Calculated properties

Co2AgCu intermetallic (space group R-3m) by r²SCAN -> D(E) averaged from about 0.2 eV below to about 0.2 eV above E_F 0.503 states/eV per atom, mean Fermi velocity ⟨v_F⟩ 5.441 10⁵ m/s, spin polarization ratio near the Fermi energy -46.83 %, highest spin moment of any atom 1.980 μ_B
ordered Zr0.5Ti0.5FeIrAl (space group P-4m2), Fe-site Ru (Ru_Fe), 1 in every 8 substituted by r²SCAN -> substitution energy E_sub -1.20 eV